Computed values

GGA-PBEsol gives neutral interstitial oxygen (O_{i}) in GaAlP2 (gallium aluminum phosphide) in R3m, No. 160 (biaxially strained by +4.5% in the (0001) plane ({111} in cubic notation), cell of 28 atoms) a largest shift of a host atom of 0.466 Å.
LDA predicts that silver replacing platinum (Ag_{Pt}) in HfPtSi (hafnium platinum silicide) in Pnma, No. 62 (1-in-8 replacement) (remark: doubtful: it includes the strain energy of another functional's geometry) has a substitution energy of 2.21 eV.